When SiH₄ on p(2×1)-O/Mo(110), 0.5 ML O in threefold hollows (non-dissociative adsorption, θ = 0.89 nm⁻²) is calculated with rev-vdW-DF2 (remark: at best metastable, as a reacted form is lower in r2SCAN+rVV10), the shortest bond from adsorbate H to surface Mo is 2.01 Å.